First-principles data

## ordered Ta₀.₆₂₅Nb₀.₃₇₅N in Amm2
r2SCAN+SOC results
cell volume per atom: 10.6 Å³/atom